Computed values

[r²SCAN] Lu-Ag-Sn compound Lu3Ag4Sn4 (Immm): V/N = 22.5 Å³/atom
[RPBE] Ce-Rh-Zn compound CeRhZn2 (Cmcm), (112)-oriented surface: E_ads(N) from RPBE = -0.12 eV
[the study of adsorption in HSE06+D4 (starting from r²SCAN's structures)] Ca-Au compound Ca13Au7 (R-3), (11-20)-oriented surface: HSE06+D4 adsorption energy of hydrogen = -0.536 eV
[r²SCAN] Fe-Co compound Fe3Co5 (Cmmm), (221)-oriented surface: work function Φ = 4.87 eV
[r²SCAN+U+rVV10] Cu2FeO4 (Imma): V/N = 10.1 Å³/atom
[r²SCAN] Mg2Ti4O9 (magnesium titanium oxide) (P-3c1): ρ_calc = 4.16 g/cm³, energy relative to competing phases = 19 meV atom⁻¹, atomization energy per atom = 6.38 eV/atom, D(EF) = 0.17 per eV per atom
[the study of a defect in HSE06 (with r²SCAN+rVV10's lattice and size correction)] SrBi2O4 (strontium bismuth oxide) (C2/m), Ge_Bi: HSE06 donor charge transition level below the conduction band minimum = 1.38 eV, HSE06 defect acceptor level above the VBM = 2.40 eV, deepest defect level from the nearest band edge (HSE06) = 1.38 eV
[r²SCAN] Zr-Ti-Ag compound ZrTiAg (I4mm): net spin moment = 0.00 μB/atom